crystal  symmetry  functional  result
C₁₄H₁₀ClN₃O₃S  P1̄, triclinic  r2SCAN+rVV10  absolute value of the nuclear quadrupole coupling constant of chlorine 70.1 MHz; highest Cl NQR frequency 35.2 MHz
V4CrPt5  P4/mmm  r2SCAN meta-GGA  single-crystal elastic constant C11 461 GPa; single-crystal elastic constant C12 37.6 GPa; single-crystal elastic constant C13 141 GPa; single-crystal elastic constant C33 397 GPa; single-crystal elastic constant C44 159 GPa; single-crystal elastic constant C66 67.8 GPa
PdCu2Ga2  C2/m  r2SCAN meta-GGA  single-crystal elastic constant C11 226 GPa; single-crystal elastic constant C12 133 GPa; single-crystal elastic constant C13 103 GPa; single-crystal elastic constant C22 155 GPa; single-crystal elastic constant C23 143 GPa; single-crystal elastic constant C33 162 GPa
intermetallic Hf₆AuIn  Pm3̄, cubic  r2SCAN meta-GGA  density of states at the Fermi level 0.90 per eV per atom
lanthanum nickel palladium antimonide La₂Ni₃PdSb₄  P4̄m2, tetragonal  r2SCAN meta-GGA  interband part of Im ε(ω) at a photon energy of 0.5 eV 57; interband part of Im ε(ω) at a photon energy of 0.75 eV 46; interband part of Im ε(ω) at a photon energy of 1 eV 24; interband part of Im ε(ω) at a photon energy of 1.25 eV 19; interband part of Im ε(ω) at a photon energy of 1.5 eV 18; interband part of Im ε(ω) at a photon energy of 2 eV 16
ZrTeS  P6₃mc, hexagonal  r2SCAN+rVV10  minimum Zr–S interatomic distance 2.56 Å; minimum Zr–Te interatomic distance 2.92 Å
intermetallic Ca₂Zn₂Bi₃  C2/m, monoclinic  r2SCAN+rVV10  mean Ca Bader volume 15.3 Å^3; mean Zn Bader volume 19.2 Å^3; mean Bi Bader volume 41.5 Å^3
Y₄SnC₂S  P6̄m2, hexagonal  r2SCAN meta-GGA  interband part of Im ε(ω) at a photon energy of 3 eV 6.2; interband part of Im ε(ω) at a photon energy of 5 eV 8.2
cesium lithium manganese bromide Cs₂LiMnBr₆  P3̄m1, trigonal  r2SCAN+U+rVV10  formation energy from the elements -1.59 eV/atom
lanthanum platinum copper arsenide La₂Pt₄CuAs₃  P4̄m2, tetragonal  r2SCAN meta-GGA  minimum Pt–As interatomic distance 2.47 Å; minimum Pt–Cu interatomic distance 2.50 Å; minimum La–Cu interatomic distance 3.31 Å
Sr₂GeSe₂S₂  P2₁/m, monoclinic  r2SCAN+rVV10  atomic volume 26.2 Å3/atom
EuSc₃(BO₃)₄  C2/c, monoclinic  r2SCAN meta-GGA  2p-projected electron count per B site in the occupied bands 1.0; DOS-weighted average of E − E_VBM over occupied B 2p states -4.40 eV; 2p-projected electron count per O site in the occupied bands 4.9; DOS-weighted average of E − E_VBM over occupied O 2p states -2.70 eV
La2FeSnO6  R-3  r2SCAN+U  principal component of the electric field gradient at the tin site 2.03 ×10²¹ V/m²; Sn quadrupolar asymmetry parameter ηQ 0.03; principal component of the electric field gradient at the oxygen site 4.99 ×10²¹ V/m²; O quadrupolar asymmetry parameter ηQ 0.32; absolute value of the nuclear quadrupole coupling constant of oxygen 3.09 MHz; highest O NQR frequency 0.908 MHz
CaMnFeF6  P42nm  r2SCAN+U  average Bader charge of Ca 1.69 e; average Bader charge of Mn 1.66 e; average Bader charge of Fe 1.61 e; average Bader charge of F -0.83 e
cesium chloride CsCl₂  I4/mmm, tetragonal  r2SCAN+rVV10  electron density-of-states effective mass 4.8 m0; Nc at 300 K 2.7e+20 cm⁻³; energy separation to the next conduction band 2.46 eV; mh 1.4 m0; DOS effective mass m*_DOS (holes) 5.5 m0; valence band effective density of states Nv at 300 K 3.2e+20 cm⁻³
strontium indium oxide Sr₃InO  P6₃/mmc, hexagonal  HSE06 hybrid DFT  largest sphere-integrated In moment magnitude 0.30 Bohr magnetons
lanthanum manganese silver carbide La₂MnAgC  P4/mmm, tetragonal  r2SCAN meta-GGA  La 5d projected DOS at the Fermi level (states/eV per La atom) 0.92; La 4f projected DOS at the Fermi level (states/eV per La atom) 0.084; Mn 3d projected DOS at the Fermi level (states/eV per Mn atom) 0.52; Ag 4d projected DOS at the Fermi level (states/eV per Ag atom) 0.075; C 2p projected DOS at the Fermi level (states/eV per C atom) 0.080
potassium silicide  P4̄3n, cubic  r2SCAN meta-GGA  electron density-of-states effective mass 2.6 m0; Nc at 300 K 1e+20 cm⁻³; energy separation to the next conduction band 0.00 eV; mh 1.3 m0; DOS effective mass m*_DOS (holes) 6.1 m0; valence band effective density of states Nv at 300 K 3.8e+20 cm⁻³
Na3NpBr6  P21/c  r2SCAN+U  net magnetization 0.40 μB per atom
rhodium zinc gallium germanide Rh₄Zn₂GaGe  P4/mmm, tetragonal  r2SCAN meta-GGA  principal component of the electric field gradient at the germanium site 0.32 ×10²¹ V/m²; Ge quadrupolar asymmetry parameter ηQ 0.00; absolute value of the nuclear quadrupole coupling constant of germanium 1.54 MHz; highest Ge NQR frequency 0.256 MHz
intermetallic Mg₂RhPt  P4/mmm, tetragonal  r2SCAN meta-GGA  mean Mg Bader volume 5.0 Å^3; mean Rh Bader volume 23.6 Å^3; mean Pt Bader volume 26.3 Å^3
LiPb₂IO₆  C2/m, monoclinic  r2SCAN meta-GGA  principal component of the electric field gradient at the iodine site -0.85 ×10²¹ V/m²; I quadrupolar asymmetry parameter ηQ 0.44; absolute value of the nuclear quadrupole coupling constant of iodine 14.2 MHz; highest I NQR frequency 4.11 MHz
barium yttrium selenide BaYSe₂  R3m, rhombohedral  r2SCAN+rVV10  principal component of the electric field gradient at the barium site -11.1 ×10²¹ V/m²; Ba quadrupolar asymmetry parameter ηQ 0.00; absolute value of the nuclear quadrupole coupling constant of barium 63.1 MHz; highest Ba NQR frequency 31.5 MHz; principal component of the electric field gradient at the yttrium site -0.28 ×10²¹ V/m²; Y quadrupolar asymmetry parameter ηQ 0.00
C₁₂H₁₉NO₂  Cc, monoclinic  r2SCAN+rVV10  atomic volume 7.3 Å3/atom
Rb₂MoSe₂S  C2/m, monoclinic  HSE06 hybrid DFT  calculated direct gap Eg^dir 1.28 eV
lanthanum iridium platinum nitride La₆IrPt₂N  P2₁/c, monoclinic  r2SCAN meta-GGA  5d-projected electron count per Pt site in the occupied bands 8.9; occupied Pt 5d band center relative to the Fermi level -3.43 eV; 2p-projected electron count per N site in the occupied bands 4.0; occupied N 2p band center relative to the Fermi level -2.91 eV
gold germanide Au₃Ge₂  Cmcm, orthorhombic  r2SCAN meta-GGA  Au 5d projected DOS at the Fermi level (states/eV per Au atom) 0.12; Ge 4s projected DOS at the Fermi level (states/eV per Ge atom) 0.070; Ge 4p projected DOS at the Fermi level (states/eV per Ge atom) 0.50
SrCu4Bi  F-43m  r2SCAN meta-GGA  average Bader charge of Sr 1.28 e; average Bader charge of Cu -0.24 e; average Bader charge of Bi -0.33 e
La₃NiRh₂InSn₂  Amm2, orthorhombic  r2SCAN meta-GGA  minimum Ni–Sn interatomic distance 2.72 Å; minimum Ni–In interatomic distance 2.81 Å; minimum Rh–Sn interatomic distance 2.91 Å; minimum La–Rh interatomic distance 3.03 Å; minimum La–Ni interatomic distance 3.06 Å
Ba2Cu2AlF11  P32  r2SCAN+U  atomic volume 13.5 Å3/atom
scandium aluminum silicide Sc₂Al₃Si₂  C2/m, monoclinic  r2SCAN meta-GGA  single-crystal elastic constant C44 95.2 GPa; single-crystal elastic constant C55 77.7 GPa; single-crystal elastic constant C66 76.1 GPa; single-crystal elastic constant C15 4.4 GPa; single-crystal elastic constant C25 7.4 GPa; single-crystal elastic constant C35 10.6 GPa
ReH₆Cl₁₂  P1̄, triclinic  r2SCAN+rVV10  5d-projected electron count per Re site in the occupied bands 4.7; DOS-weighted average of E − E_VBM over occupied Re 5d states -4.63 eV; 1s-projected electron count per H site in the occupied bands 0.4; DOS-weighted average of E − E_VBM over occupied H 1s states -5.86 eV; 3p-projected electron count per Cl site in the occupied bands 5.3; DOS-weighted average of E − E_VBM over occupied Cl 3p states -2.76 eV